First-principles data

crystal, space group, case, theory, remark, a_iso(²⁷Al) [MHz], b(²⁷Al) = (A∥ − A_iso)/2 [MHz]
θ-Al2O3, C2/m, "F on O's site next to interstitial H, charge -1, spin 1/2, on the O site with 3 Al at a mean 1.83 Å, about C1 symmetry, nucleus: Al with 4 O at 1.78 to 1.83 Å, 2.61 Å from the atom with the most spin", DFT-HSE06, this charge is never the stable one; the isotropic part lacks core polarization, 183, 14.9
wurtzite AlN, P63mc, "Os on Al's site, charge -1, spin 1, about C3v symmetry, nucleus: Al with 4 N at 1.87 to 1.93 Å, 3.27 Å from the atom with the most spin, mean of 3 alike", DFT-HSE06, the isotropic part lacks core polarization, 5.24, 0.48